Simulation summary

Task: estimate the GGA-PBE result for Al2PAs (P3m1, trigonal) (applied [1-100]–[0001] shear of +2.4%) (remark: doubtful).
Answer: CBM effective mass 0.32 m₀

Task: estimate the DFT-LDA result for WHf2VO8 (Pm, monoclinic) (cell parameters taken from WTi2VO8).
Answer: computed band gap Eg 0.0 eV